Calculations on Ga-site Al in tetragonal Ga4PtRh (No. 123) (1 of 16 replaced) with DFT-r2SCAN yield a substitution energy of -0.47 eV.
Calculations on Zr-site Ru (site 1 of 4) in trigonal Te6Zr5 (No. 164) (1 of 15 replaced) with PET-OMat-S (machine-learned potential) yield a substitution energy of 3.06 eV.
Calculations on N-site O in orthorhombic Ca2NSrZn (No. 47) (1 of 6 replaced) with MACE-MPA-0 (machine-learned potential) yield a substitution energy of -3.85 eV.
With r2SCAN+rVV10, we obtain for La-site Y in a sheet of FI2La (1 of 9 replaced) a substitution energy of 0.67 eV.
Calculations on Sn substituting for Al in InAlS2 (Ima2) (1 in 8) with SG4 (remark: doubtful: it includes the strain energy of another functional's geometry) yield a substitution energy of 2.54 eV.
Calculations on Ge-site Co in A15 GeMo3 (No. 223) (1 of 8 replaced) with OFR2 (remark: doubtful: it includes the strain energy of another functional's geometry) yield a substitution energy of 0.79 eV.
With DFT-PBEsol, we obtain for Gd substituting for In in rock-salt InSe (Fm-3m) (1 in 16) (remark: doubtful) a substitution energy of -2.79 eV.
Calculations on Cl-site O (site 1 of 2) in monoclinic AuCl2Cs4H (No. 10) (1 of 8 replaced) with DFT-r2SCAN yield a substitution energy of 3.12 eV.
With DFT-HSE06, we obtain for I substituting for Se (next to 1 Ba, 3 Sn and 2 Sr) in BaSrSn2Se4 (P2/m) (1 in 16) (remark: doubtful: it includes the strain energy of another functional's geometry) a substitution energy of 1.14 eV.
Calculations on Te-site As (site 2 of 4) in monoclinic Cd4STe4Zn (No. 8) (1 of 12 replaced) with DFT (LDA) yield a substitution energy of 1.38 eV.
With DFT-r2SCAN, we obtain for As-site Sn (next to 4 Ga) in orthorhombic As8Ga5In3 (No. 42) (1 of 16 replaced) a substitution energy of 1.61 eV.
With OFR2, we obtain for S substituting for O (5-fold site) in Ba2YZrO6 (C2/m) (1 in 18) (remark: doubtful: it includes the strain energy of another functional's geometry) a substitution energy of 2.69 eV.